First-principles data

Crystal  Case  Method  Remark  Result
amorphous In-Ga-Zn-O (In:Ga:Zn = 1:1:4)  O atom (bonded to 1 In and 4 Zn; to 1 In and 3 Zn without the defect; 3.00 Å from the defect) at interstitial H (charge -1; as H on metal; nearest metals Zn at 1.8 Å, Ga at 1.8 Å, Zn at 2.2 Å, Zn at 2.5 Å and Zn at 2.7 Å)  DFT-r2SCAN  not checked against measurements; a learned potential made the glass; usually not the lowest form at this charge; without the cell's charged background, about 0.2 eV higher per unit of positive charge; with the core hole its sign may differ  initial-state O 1s core-level binding energy shift relative to the O average in the defect-free film -0.22 eV; initial-state oxygen 1s core-electron binding energy minus that of the same atom without the defect -0.08 eV
bare GaN(10-10)  one impact of a neutral 15 eV Ar atom, incident along the normal, on a line that passes 1.79 Å from N at the top and 1.80 Å from Ga 0.3 Å below the top, slab at 0 K, depths below the host's highest atom, negative above it  r2SCAN molecular dynamics  one trajectory, not a mean  ΔPE at 63.2 fs 8.17 eV; ΔPE at 79.8 fs 8.73 eV; ΔPE at 93.9 fs 8.27 eV; ΔPE at 107.9 fs 6.62 eV; ΔPE at 121.9 fs 6.45 eV; ΔPE at 163.3 fs 5.44 eV